Task: estimate the HSE result for a Mg dopant on a B site in zinc-blende boron monophosphide in F-43m, #216 (charge -1).
Answer: nearest-neighbor Mg–P distance (4 P atoms) 2.25 Å and spring constant along the Mg–P axis for each of the 4 nearest P atoms 12.9 eV/Å²